formula  space group  system  method  remark  result  experimental value
In2CuPd9  P4/mmm, No. 123  neutral vacant palladium site (site 1 of 4), 24-atom host supercell  PBEsol  -  density of electronic states g(E) within roughly 0.4 eV on either side of the Fermi level 0.796 states/eV per atom  -
Mo6Nb2Ti  P-1, No. 2  (010)-oriented surface, film thickness 13.3 Å  HSE06  -  workfunction 4.53 eV  -
BiCu7O12  Im-3, No. 204  -  MS-B86bl  -  density of electronic states g(E) within roughly 0.4 eV on either side of the Fermi level 0.367 states/eV per atom  -
SnK2TeO6  R3, No. 146  neutral vacant oxygen site (site 2 of 2), 30-atom supercell, elemental reference states  r²SCAN+D3(BJ)  -  defect formation enthalpy ΔH_f 3.18 eV  -
CuLaO3  P2_1/c, No. 14  (100)-oriented surface, film thickness 12.8 Å  HISS  -  VBM depth below vacuum 5.95 eV  -
W2TaTi  Imm2, No. 44  (010)-oriented surface, film thickness 6.8 Å  HSE06  -  workfunction 4.87 eV  -
MoO2Cl2  -  hydrogen dopant on an oxygen site (site 2 of 2) in a sheet, 1-in-8 replacement  PBEsol  -  ΔE_sub 3.30 eV  -
Mo2WGe4Si2  Fmm2, No. 42  -  PBEsol  -  density of electronic states g(E) within roughly 0.4 eV on either side of the Fermi level 0.210 states/eV per atom  -
TlCl3  C2/m, No. 12  -  rev-vdW-DF2  -  ΔE_f -0.80 eV/atom  formation enthalpy -315.1 kJ/mol, or -0.8164 eV/atom (298.15 K)
CaGe3  I4/mmm  (100) surface, 7.6 Å film  vdW-DF3-opt1  -  density of electronic states g(E) within roughly 0.2 eV on either side of the Fermi level 0.418 states/eV per atom  -
Ni8PtFe6Mn  I4mm, No. 107  -  SevenNet-0 (machine-learned potential)  -  second-order elastic constant C44 70.03 GPa; Hill-averaged Poisson ratio 0.357  -
MnIn2TeO8  Cmmm, No. 65  (100)-oriented surface, film thickness 9.9 Å  PBEsol  -  largest on-site spin moment 2.200 μB  -
Ni5Ir4  I4/mmm, No. 139  (110)-oriented surface, film thickness 11.0 Å  r²SCAN-L  -  density of electronic states g(E) within roughly 0.2 eV on either side of the Fermi level 1.670 states/eV per atom  -
SnIr2Sc3  P4/mmm, No. 123  (101)-oriented surface, film thickness 9.0 Å  vdW-DF3-opt2  -  workfunction 3.92 eV  -
InAl3GaSb5  Cm  -  PBEsol  doubtful  extinction coefficient at 589 nm 1.588  -
CuF3  P6_322, No. 182  neutral oxygen interstitial, 24-atom host supercell  LDA  -  largest on-site spin moment 0.001 μB  -
Al2Zr2Si2C5  R-3m, No. 166  neutral vacant aluminum site, 33-atom host supercell  LDA  -  density of electronic states g(E) within roughly 0.4 eV on either side of the Fermi level 0.238 states/eV per atom  -
HCoOCl  P6_3mc, No. 186  (11-20)-oriented surface, film thickness 4.9 Å  r2SCAN  -  magnetic moment 0.75 μ_B/atom  -
CuAu3Hf2  -  slab model of the (110) surface, roughly 7 Å in thickness, outermost Au sites occupied by Hg  PBEsol  doubtful: the run may have ended in a false, metastable or unconverged electronic or spin state  magnetic moment 0.02 μ_B/atom  -
GaIn2Ti9N3  P-3m1, No. 164  -  PBEsol  -  ΔE_f -1.03 eV/atom  -
RuAgKCl6  P312, No. 149  neutral silver self-interstitial, 27-atom host supercell  CAM-B3LYP  doubtful: the cells may be in different spin or electronic states, so their differences needn't come from the stated change  computed largest spacing between adjacent energy levels near the Fermi level 3.344 eV  -
InGaSSe  -  Pb substituting for Ga in a sheet, 1 in 9  HSE03  -  computed largest spacing between adjacent energy levels near the Fermi level 0.630 eV; computed energy of the lowest unoccupied state relative to the highest occupied state 0.436 eV; total spin magnetic moment of the cell 1 μB; largest on-site spin moment 0.129 μB  -
Zn2HgS2Te  P3m1, No. 156  neutral sulfur on the mercury site, 24-atom supercell, elemental reference states  HSE06  doubtful: it includes the strain energy of another functional's geometry  defect formation enthalpy ΔH_f 3.14 eV  -
MnMg2CaSe4  Fmmm, No. 69  neutral vacant manganese site, 32-atom host supercell  PBEsol  -  total spin magnetic moment of the cell 3 μB; largest on-site spin moment 4.245 μB  -
In3Si3PTe8  P1  middle pair  MACE-MPA-0+D3(BJ) (machine-learned potential)  -  E_int of the pair (< 0 for attraction) 0.053 eV  -
Ga8Ni6Mg  R-3, No. 148  (0001)-oriented surface, film thickness 9.6 Å  HSE06  -  density of electronic states g(E) within roughly 0.2 eV on either side of the Fermi level 0.242 states/eV per atom  -
InBaGe  P3m1, No. 156  (11-20)-oriented surface, film thickness 6.8 Å  PET-OMat-S (machine-learned potential)  -  surface energy σ 0.51 J m-2  -
NbCuAl2  P4/mmm  Zn substituting for Cu, 1 in 8  MACE-MPA-0 (machine-learned potential)  -  ΔE_sub 0.12 eV  -
chalcopyrite CuGaS2  I-42d  Ti substituting for Ga, 6.25% Ti  HSE06  -  a 5.362 Å; c 10.58 Å; average bond length at the dopant site (4 nearest neighbors) 2.357 Å; change in average atomic volume 0.370 %  -
GaNb2N  P6_3/mmc, No. 194  neutral argon interstitial, 32-atom host supercell  r2SCAN  -  density of electronic states g(E) within roughly 0.4 eV on either side of the Fermi level 0.415 states/eV per atom  -
Hf4AlC3  P63/mmc  N substituting for C (site 1 of 2), 4.17% N  r2SCAN  -  a 3.284 Å; c 24.88 Å; average bond length at the dopant site (6 nearest neighbors) 2.297 Å; change in average atomic volume -0.318 %  -
B20 AlPd  -  zinc dopant on a palladium site, 1-in-16 replacement  r²SCAN+rVV10  -  density of electronic states g(E) within roughly 0.4 eV on either side of the Fermi level 0.157 states/eV per atom  -